Calculated properties

AgCu2PS4 (space group #31), Mn incorporated on the P sublattice, sublattice concentration 1/4 by HSE06 → calculated max. energy gap near EF 1.600 eV, calculated energy gap between occupied and unoccupied states 0.334 eV, total spin moment ms of the cell 2 μ_B, largest on-site spin moment 3.397 μ_B
ordered Zr0.375Ti0.625N (space group #22), B incorporated on the N sublattice (site 2 of 5), sublattice concentration 1/16 by r2SCAN → substitution energy E_sub 2.5 eV